Computed values

Compound & Case & Method & Remark & Result \\
\hline
a free-standing (001) film of 6 cation layers cut from polar orthorhombic (Pca21) HfO2 & polar axis c, 1×2 cell, with 2 × (OH⁻ added on the positive face and H⁺ added on the negative face), doped with 1 Mg for Hf and 1 O vacancy per 52 Å² cell, dopants in the outermost cation layer at the polarization's negative face & one-shot HSE06 on r²SCAN+rVV10 orbitals and geometries & not checked against measurements & solution energy (taking up rock-salt MgO and giving off monoclinic HfO2) -0.280 eV per Mg \\
free-standing α-Al$_{2}$O$_{3}$ in the corundum structure (R-3c, (10-10) slab, thickness = 8 cation layers) & indexed on a 4.8 × 4.8 × 13.0 Å cell, 2×1 cell, bare, doped with 2 Mg for Al and 1 O vacancy per 123 Å² cell, dopants in the second cation layer & r²SCAN+rVV10 & not checked against measurements; includes a move of the O vacancy to the surface & solution energy (taking up rock-salt MgO and giving off corundum) 0.286 eV per Mg; change on doping in the vacuum-level step (face near the dopants minus far face) 0.10 eV \\